Simulation summary

When a single Rh adatom at a close-packed step of Ag(100) is calculated with transition-state theory on r2SCAN+rVV10 (remark: this method missed its lab check on barriers; the adatom is metastable, as it's lower once it enters or rearranges the surface), the rate per path of descending the step by a hop (25 °C) is 2.2e-08 s⁻¹, the rate per path of descending the step by a hop (100 °C) is 0.00026 s⁻¹, the rate per path of descending the step by a hop (250 °C) is 11 s⁻¹ and the rate per path of descending the step by a hop (400 °C) is 4200 s⁻¹.
When the Ag$_{Zn}$–V$_{O}$ center in B4 zinc(II) oxide (charge +2, spin 1/2, about Cs symmetry, nucleus: O with 3 Zn at 1.98 to 2.01 Å and 1 Ag at 2.13 Å, 2.13 Å from the atom with the most spin) is calculated with r2SCAN on HSE06 geometries (remark: in a test radical the isotropic part was over 25% off the all-electron value), the isotropic ¹⁷O hyperfine coupling a is -62.1 MHz and the axial ¹⁷O hyperfine coupling b (A∥ = a + 2b) is -37.6 MHz.